First-principles data

ZnAl2O4 spinel (Fd-3m) / DFT-PBE / calculated band gap 4.29 eV
HfPtS2Se2 (Pm), -3% uniaxial strain along [010] / DFT-PBEsol / calculated band gap 0.22 eV
K6ZnSe4 (P63mc), at 1.5 GPa / HSE06@PBE / calculated band gap 2.62 eV
InGa3As4 (P1), Cm order with 42% unlike pairs / r2SCAN+rVV10 / calculated band gap 0.39 eV; vs experiment: In0.25Ga0.75As (alloy, F-43m): band gap = 1.18 eV (film, strained on GaAs, optical measurement)